First-principles data

Formula; Space group; Case; Theory; Remark; Result
hexagonal germanium oxide; -; F_O-Y_Ge pair, charge -1, spin 1/2, about C1 symmetry, nucleus: O with 2 Ge at 1.74 to 1.77 Å, 3.41 Å from the atom with the most spin; DD-PBE0 on HSE06 geometries; this charge is never the stable one; "¹⁷O Fermi contact term -12.7 MHz; ¹⁷O dipolar hyperfine coupling T (A∥ = a_iso + 2T) -0.96 MHz; electric quadrupole interaction constant eQV_zz/h of O-17 -7.34 MHz; atomic spin population (Voronoi partitioning) 0.017 electrons"
monoclinic zirconium oxide; -; Mn_Zr center, charge -2, spin 5/2, about C1 symmetry, nucleus: O with 3 Zr at 2.11 to 2.20 Å and 1 Mn at 2.23 Å, 2.23 Å from the atom with the most spin, mean of 2 alike; r2SCAN on HSE06 geometries; in a test radical the isotropic part was over 25% off the all-electron value; "¹⁷O Fermi contact term -6.99 MHz; ¹⁷O dipolar hyperfine coupling T (A∥ = a_iso + 2T) -0.93 MHz"
HZO (HfZrO4); Pc, monoclinic; La_Zr-W_Hf pair, polar orthorhombic phase, Hf and Zr in alternate (001) planes, charge -2, spin 3/2, about C1 symmetry, nucleus: O with 2 Zr at 2.01 to 2.14 Å and 1 W at 2.06 Å, 2.06 Å from the atom with the most spin; DD-PBE0 on HSE06 geometries; -; "¹⁷O Fermi contact term -3.97 MHz; ¹⁷O dipolar hyperfine coupling T (A∥ = a_iso + 2T) 2.08 MHz; atomic spin population (Voronoi partitioning) 0.112 electrons"
monoclinic HfO2; -; Tc-for-Hf substitution, charge +1, spin 1, about C1 symmetry, nucleus: O with 1 Tc at 1.99 Å and 2 Hf at 2.09 Å, 1.99 Å from the atom with the most spin; DD-PBE0 on HSE06 geometries; -; "¹⁷O Fermi contact term -2.52 MHz; ¹⁷O dipolar hyperfine coupling T (A∥ = a_iso + 2T) -3.05 MHz; electric quadrupole interaction constant eQV_zz/h of O-17 -4.20 MHz; atomic spin population (Voronoi partitioning) 0.037 electrons"
A-lanthanum(III) oxide; -; Ge_La-Ge_La pair, charge +1, spin 1/2, about C1 symmetry, nucleus: O with 1 Ge at 1.87 Å and 5 La at 2.76 to 3.03 Å, 1.87 Å from the atom with the most spin; PBEsol on HSE06 geometries; this charge is never the stable one; "¹⁷O Fermi contact term -42.6 MHz; ¹⁷O dipolar hyperfine coupling T (A∥ = a_iso + 2T) -20.5 MHz; electric quadrupole interaction constant eQV_zz/h of O-17 -4.26 MHz; atomic spin population (Voronoi partitioning) 0.136 electrons"
alpha-quartz silicon dioxide; -; Pb_Si center, charge -1, spin 1/2, about C1 symmetry, nucleus: O with 2 Si at 1.59 to 1.60 Å, 4.52 Å from the atom with the most spin; r2SCAN on HSE06 geometries; in a test radical the isotropic part was over 25% off the all-electron value; "¹⁷O Fermi contact term -10.1 MHz; ¹⁷O dipolar hyperfine coupling T (A∥ = a_iso + 2T) -1.77 MHz"
IGZO (InGaZnO4); P2/m, monoclinic; N_O-V_In pair, Ga and Zn ordered in rows, charge +1, spin 1/2, on the In site with 6 O at a mean 2.19 Å and the O site with 1 Ga and 3 In at a mean 2.15 Å, about C1 symmetry, nucleus: O with 1 N at 1.38 Å, 1 Ga at 2.11 Å and 2 In at 2.42 to 2.44 Å, 1.38 Å from the atom with the most spin; DD-PBE0 on HSE06 geometries; -; "¹⁷O Fermi contact term -11.7 MHz; ¹⁷O dipolar hyperfine coupling T (A∥ = a_iso + 2T) -19.5 MHz; electric quadrupole interaction constant eQV_zz/h of O-17 -10.8 MHz; atomic spin population (Voronoi partitioning) 0.103 electrons"
rutile SnO2; P42/mnm; Cd on Sn's site, charge 0, spin 1, about D2h symmetry, nucleus: O with 2 Sn at 2.04 to 2.05 Å and 1 Cd at 2.15 Å, with the most spin, mean of 4 alike; DD-PBE0 on HSE06 geometries; -; "¹⁷O Fermi contact term -20.2 MHz; ¹⁷O dipolar hyperfine coupling T (A∥ = a_iso + 2T) -22.0 MHz; electric quadrupole interaction constant eQV_zz/h of O-17 8.55 MHz; atomic spin population (Voronoi partitioning) 0.267 electrons"
cubic indium sesquioxide; -; Co_In center, charge -1, spin 3/2, on the In site with 6 O at a mean 2.19 Å, about C2 symmetry, nucleus: O with 3 In at 2.11 to 2.16 Å and 1 Co at 2.24 Å, 2.24 Å from the atom with the most spin, mean of 2 alike; PBEsol on HSE06 geometries; -; "¹⁷O Fermi contact term -8.35 MHz; ¹⁷O dipolar hyperfine coupling T (A∥ = a_iso + 2T) -3.60 MHz; electric quadrupole interaction constant eQV_zz/h of O-17 2.07 MHz; atomic spin population (Voronoi partitioning) 0.057 electrons"
B1 magnesia; -; Ga_Mg-V_O pair, charge 0, spin 1/2, about C4v symmetry, nucleus: O with 5 Mg at 2.09 to 2.10 Å and 1 Ga at 2.34 Å, 2.34 Å from the atom with the most spin; HSE06; -; "¹⁷O Fermi contact term -62.6 MHz; ¹⁷O dipolar hyperfine coupling T (A∥ = a_iso + 2T) -6.47 MHz; electric quadrupole interaction constant eQV_zz/h of O-17 -0.96 MHz; EFG asymmetry (Vxx − Vyy)/Vzz 0.00; atomic spin population (Voronoi partitioning) 0.047 electrons; s-projected spin magnetization within the atom's PAW sphere 0.007 electrons"
wurtzite zinc(II) oxide; -; Ga_Zn-N_O pair, charge +1, spin 1/2, about Cs symmetry, nucleus: O with 1 Ga at 1.88 Å and 3 Zn at 2.02 to 2.04 Å, 3.03 Å from the atom with the most spin; HSE06; -; "¹⁷O Fermi contact term -1.92 MHz; ¹⁷O dipolar hyperfine coupling T (A∥ = a_iso + 2T) -2.77 MHz; electric quadrupole interaction constant eQV_zz/h of O-17 -1.99 MHz; EFG asymmetry (Vxx − Vyy)/Vzz 0.01; atomic spin population (Voronoi partitioning) 0.014 electrons; local p-channel spin population (PAW-sphere projection) 0.013 electrons"
hafnium orthosilicate (HfSiO4); I41/amd, tetragonal; F_O-H_i pair, charge +1, spin 1/2, about C1 symmetry, nucleus: O with 1 Si at 1.64 Å, 1 H at 1.82 Å and 2 Hf at 2.14 to 2.29 Å, 1.82 Å from the atom with the most spin; HSE06; this charge is never the stable one; "¹⁷O Fermi contact term -58.1 MHz; ¹⁷O dipolar hyperfine coupling T (A∥ = a_iso + 2T) -20.7 MHz; electric quadrupole interaction constant eQV_zz/h of O-17 -2.44 MHz; EFG asymmetry (Vxx − Vyy)/Vzz 0.11; atomic spin population (Voronoi partitioning) 0.118 electrons; s-projected spin magnetization within the atom's PAW sphere 0.007 electrons"
monoclinic gallia; -; Ca_Ga-Zr_Ga pair, charge +1, spin 1/2, on the Ga site with 6 O at a mean 2.00 Å and the Ga site with 6 O at a mean 2.00 Å, about C1 symmetry, nucleus: O with 3 Ga at 1.86 to 1.95 Å, 2.74 Å from the atom with the most spin; PBEsol on HSE06 geometries; -; "¹⁷O Fermi contact term -5.87 MHz; ¹⁷O dipolar hyperfine coupling T (A∥ = a_iso + 2T) -11.5 MHz; electric quadrupole interaction constant eQV_zz/h of O-17 5.91 MHz; atomic spin population (Voronoi partitioning) 0.071 electrons"
alpha-aluminium oxide; R-3c, rhombohedral; Ca_Al-Hf_Al pair, charge +2, spin 1, about C1 symmetry, nucleus: O with 3 Al at 1.86 to 1.93 Å and 1 Ca at 2.14 Å, 2.14 Å from the atom with the most spin; r2SCAN on HSE06 geometries; in a test radical the isotropic part was over 25% off the all-electron value; "¹⁷O Fermi contact term -39.3 MHz; ¹⁷O dipolar hyperfine coupling T (A∥ = a_iso + 2T) -31.6 MHz"
cubic yttrium(III) oxide; -; Si_Y-Zr_Y pair, charge +1, spin 1/2, on the Y site with 6 O at a mean 2.28 Å and the Y site with 6 O at a mean 2.28 Å, about C1 symmetry, nucleus: O with 1 Zr at 2.19 Å and 3 Y at 2.25 to 2.34 Å, 2.19 Å from the atom with the most spin; HSE06; this charge is never the stable one; "¹⁷O Fermi contact term -8.01 MHz; ¹⁷O dipolar hyperfine coupling T (A∥ = a_iso + 2T) -2.52 MHz; electric quadrupole interaction constant eQV_zz/h of O-17 -1.10 MHz; EFG asymmetry (Vxx − Vyy)/Vzz 0.59; atomic spin population (Voronoi partitioning) 0.046 electrons; s-projected spin magnetization within the atom's PAW sphere 0.001 electrons"